Calculated properties

| Compound | Symmetry | System | Functional | Remark | Result |
|---|---|---|---|---|---|
| CaLaNiCu | Amm2 | (110) surface, 4.3 Å film | hybrid DFT (HSE06) | doubtful: it includes the strain energy of another functional's geometry | E_surf 0.82 J m-2 |
| Mn4TiSc | F-43m, no. 216 | - | DFT (r2SCAN) | doubtful | lattice constant a 6.876 angstrom |
| Co4Hf3Ge4 | C2/m, no. 12 | substitutional titanium impurity at the hafnium site (6-fold site), 1 in 9 | DFT (PBEsol) | - | density of states within about 0.4 eV of the Fermi energy 0.706 states/eV per atom |
| FeRh3Al2 | P4/mmm | (101) surface, 8.4 Å film | hybrid DFT (HSE06) | - | calculated band gap 0.00 eV |
| NiTaGe(010) | Pnma, no. 62 | 5.6 Å film | SG4 | doubtful: it includes the strain energy of another functional's geometry | E_surf 2.70 J m-2 |
| Sc3InN4 | C2/c | - | DFT (r2SCAN) | - | V/N 11.8 Å³ per atom |
| PtHfSe3Te | Cm, no. 8 | sheet, 1 layer | r2SCAN+D3(BJ) | - | mean distance to the closest neighbouring atom 2.573 angstrom; thickness between the outermost atoms 3.395 angstrom; lattice constant a 3.764 angstrom; length of lattice vector b 6.264 angstrom |
| BaNiGe | Cmce | (001) surface, 11.6 Å film | r2SCAN+rVV10 | - | electron work function 3.98 eV |
| AlIn4PSb4 | Cm, no. 8 | neutral interstitial copper atom, 30-atom cell | DFT (PBEsol) | - | calculated HOMO-LUMO gap 0.000 eV |
| Co9WTa2 | P-3m1, no. 164 | - | DFT (r2SCAN) | - | density of states within about 0.4 eV of the Fermi energy 0.771 states/eV per atom |
| MoWNbTa(110) | P4mm, no. 99 | 6.8 Å film | vdW-DF-C09 | - | density of states within about 0.2 eV of the Fermi energy 1.073 states/eV per atom |
| Co7Mn3(101) | P4/mmm, no. 123 | 7.2 Å film | hybrid DFT (HSE06) | not the ground state; doubtful: the run may have ended in a false, metastable or unconverged electronic or spin state | net magnetization 2.39 μB/atom |
| Bi4SeS2Te3 | Pm, no. 6 | - | r2SCAN+D3(BJ) | - | V/N 30.8 Å³ per atom |
| NbRhNi | Amm2 | (010) surface, 7.2 Å film | mBEEF | doubtful: it includes the strain energy of another functional's geometry | E_surf 2.50 J m-2 |
| Nb3Ti3Zr | P2_1/m, no. 11 | - | DFT (PBEsol) | - | density of states within about 0.4 eV of the Fermi energy 1.497 states/eV per atom; G_Hill 23.83 GPa; Young's modulus (Voigt–Reuss–Hill average) 67.34 GPa; isotropic Poisson ratio (VRH) 0.413; aggregate compressional wave velocity VP 4.832 km/s; polycrystalline shear wave velocity 1.859 km/s |
| MoNb4HfN6 | R3, no. 146 | substitutional tungsten impurity at the hafnium site, 1 in 4 | hybrid DFT (HSE06) | - | density of states within about 0.4 eV of the Fermi energy 0.086 states/eV per atom |
| Zn2MoTiZr2 | Cmmm, no. 65 | - | r2SCAN+SOC | - | formation energy from the elements -0.23 eV atom⁻¹ |
| BiScMg2O6 | R3, no. 146 | substitutional yttrium impurity at the scandium site, 1 in 7 | DFT (PBEsol) | - | substitution energy 0.14 eV |
| Ru2O5 | C2/c | S substituting for O (site 2 of 3), 1 in 20 | hybrid DFT (HSE06) | doubtful: it includes the strain energy of another functional's geometry | substitution energy 0.14 eV |
| In7TiAs5Sb3 | Cm, no. 8 | close pair | DFT (PBEsol) | doubtful: the cells may differ in a second way, such as a distortion that only some of them made, so their differences needn't come from the stated change | pairwise interaction energy ΔE_int (positive = repulsive) -0.286 eV |
| Al3Ga2PtSc3(10-10) | P-62m, no. 189 | 5.8 Å film | v2-sregTM | - | density of states within about 0.2 eV of the Fermi energy 1.155 states/eV per atom |
| Nb2Ba3LiO9 | P-3m1, no. 164 | neutral vacancy on the oxygen sublattice (next to 2 Nb), 45-atom cell, from the pure elements | BEEF-vdW | doubtful: it includes the strain energy of another functional's geometry | E_form -0.12 eV |
| TaPd5Al4 | P4/mmm | (110) surface, 6.3 Å film | DFT (r2SCAN) | - | electron work function 4.71 eV |
| Sr3BaO4 | Amm2, no. 38 | - | WC | doubtful: it includes the strain energy of another functional's geometry | ΔH_mix relative to BaO (P42/mnm) and SrO (P42/mnm) 9.282 meV atom⁻¹ |
| Bi2Pd3Hf3Sb | P-6, no. 174 | - | DFT (r2SCAN) | - | V/N 20.5 Å³ per atom |
| wurtzite-derived BeSiN2 | - | substitutional magnesium impurity at the silicon site, 1 in 16 | DFT (r2SCAN) | - | lattice constant a 4.995 angstrom; length of lattice vector b 5.767 angstrom; unit-cell edge length c 4.687 angstrom; ⟨dNN⟩ (dopant site, 4-fold coordination) 1.988 angstrom; change in average atomic volume 1.249 % |
| PdRhHf4(100) | Cmmm, no. 65 | 6.9 Å film | DFT (PBEsol) | - | E_surf 2.08 J m-2 |
| Ta4GaTe4S4 | F-43m | - | DFT (LDA) | - | calculated band gap 0.00 eV |
| Cd4ZnSe5 | I-4 | - | DFT (PBEsol) | - | effective mass of electrons 0.06 mₑ |
| CaAu2In2 | P-1 | Tl substituting for In (5-fold site), 1 in 12 | r2SCAN+SOC | doubtful: it includes the strain energy of another functional's geometry | substitution energy 0.59 eV |
| Sn3Si3N8 | Pm, no. 6 | - | hybrid DFT (HSE06) | - | ΔH_mix relative to Si3N4 (P63/m) and Sn3N4 (P63/m) 132.7 meV atom⁻¹ |
| Pt2PdGe | Fmmm | Fe substituting for Pt (13-fold site), 1 in 16 | hybrid DFT (HSE06) | - | density of states within about 0.4 eV of the Fermi energy 0.247 states/eV per atom; DOS spin polarization near EF -13.40 %; total spin moment per cell 3.319 μB; maximum local spin moment 3.425 μB |